First-principles data

Task: estimate the DFT (r2SCAN) result for a Cr-on-Si substitution in nickel monosilicide in Pnma.
Answer: Cr Bader charge 0.84 e, local magnetic moment on Cr 3.36 μ_B, relaxation volume 2.8 Å3, d_min(Cr-Ni) 2.41 Å and d_min(Cr-Si) 2.66 Å

Q: What does DFT (r2SCAN) give for migration of the Cr interstitial in Nb4N3 in I4/mmm?
A: The net Bader charge of the Cr atom in the transition state is 0.38 e, the transition-state chromium magnetic moment is 0.1 μ_B, the transition-state relaxation volume is 18.7 Å3, the d_min(Cr-N) at the TS is 1.82 Å and the d_min(Cr-Nb) at the TS is 2.08 Å.